{"compound": "tetragonal Zn4CdTe4S", "space_group": "I-4", "method": "DFT (r2SCAN)", "total magnetic moment per atom [Bohr magnetons per atom]": 0.00}
{"compound": "hexagonal Al7C3N3", "space_group": "P63mc", "method": "DFT (PBEsol)", "total magnetic moment per atom [Bohr magnetons per atom]": 0.00}
{"compound": "trigonal Gd3AsS2", "space_group": "P-3m1", "method": "DFT (r2SCAN)", "total magnetic moment per atom [Bohr magnetons per atom]": 0.00}
{"compound": "tetragonal Pd5YSe", "space_group": "P4/mmm", "method": "DFT (r2SCAN)", "total magnetic moment per atom [Bohr magnetons per atom]": 0.00}
{"compound": "cubic SbTe", "space_group": "Fm-3m", "method": "r2SCAN+rVV10", "total magnetic moment per atom [Bohr magnetons per atom]": 0.00}
{"compound": "orthorhombic PtCuAsSe2", "space_group": "Cmc21", "method": "r2SCAN+rVV10", "total magnetic moment per atom [Bohr magnetons per atom]": 0.00}
{"compound": "tetragonal GaLi2BS4", "space_group": "I-4", "method": "DFT (r2SCAN)", "total magnetic moment per atom [Bohr magnetons per atom]": 0.00}
{"compound": "trigonal TaSeS", "space_group": "P3m1", "method": "optB88-vdW", "total magnetic moment per atom [Bohr magnetons per atom]": 0.00}
{"compound": "orthorhombic Y3SiS2", "space_group": "Immm", "method": "DFT (r2SCAN)", "total magnetic moment per atom [Bohr magnetons per atom]": 0.00}
{"compound": "InAl15C8S8", "space_group": "C2", "method": "r2SCANh", "total magnetic moment per atom [Bohr magnetons per atom]": 0.00}
{"compound": "tetragonal CuPt2Zr", "space_group": "P4/mmm", "method": "DFT (r2SCAN)", "total magnetic moment per atom [Bohr magnetons per atom]": 0.00}
{"compound": "rhombohedral IrKS2", "space_group": "R-3m", "method": "r2SCANh", "total magnetic moment per atom [Bohr magnetons per atom]": 0.00}
{"compound": "monoclinic Zn8Mn", "space_group": "C2/m", "method": "DFT (r2SCAN)", "total magnetic moment per atom [Bohr magnetons per atom]": 0.00}
{"compound": "YNiGe", "space_group": "Pnma", "method": "DFT (r2SCAN)", "total magnetic moment per atom [Bohr magnetons per atom]": 0.00}
{"compound": "triclinic Nb4BeCu8Y3Sr8O32", "space_group": "P1", "method": "r2SCAN+U", "remark": "the magnetic order is undecided", "total magnetic moment per atom [Bohr magnetons per atom]": 0.02}
{"compound": "orthorhombic AlMn4V3", "space_group": "Pmmm", "method": "DFT (r2SCAN)", "total magnetic moment per atom [Bohr magnetons per atom]": 0.51}
{"compound": "orthorhombic Mn11Sb8", "space_group": "Pnma", "method": "DFT (r2SCAN)", "total magnetic moment per atom [Bohr magnetons per atom]": 0.00}
{"compound": "rhombohedral Al4C3", "method": "hybrid DFT (HSE06)", "total magnetic moment per atom [Bohr magnetons per atom]": 0.00}
{"compound": "cubic Pt7Ge", "space_group": "Fm-3m", "method": "DFT (PBEsol)", "total magnetic moment per atom [Bohr magnetons per atom]": 0.00}
{"compound": "Mn2NbS6", "space_group": "P-31m", "method": "r2SCAN+rVV10", "remark": "the magnetic order is undecided", "total magnetic moment per atom [Bohr magnetons per atom]": 0.00}
{"compound": "Ca2BiCrO6", "space_group": "Cmc21", "method": "r2SCAN+U", "remark": "the magnetic order is undecided", "total magnetic moment per atom [Bohr magnetons per atom]": 0.10}
{"compound": "orthorhombic Zn3Pd2Sr", "space_group": "Cmcm", "method": "DFT (r2SCAN)", "total magnetic moment per atom [Bohr magnetons per atom]": 0.00}
{"compound": "hexagonal Nb3AsTe3", "space_group": "P63/m", "method": "r2SCAN+rVV10", "total magnetic moment per atom [Bohr magnetons per atom]": 0.00}
{"compound": "tetragonal PdCs3Br5", "space_group": "P4/mbm", "method": "r2SCAN+rVV10", "total magnetic moment per atom [Bohr magnetons per atom]": 0.00}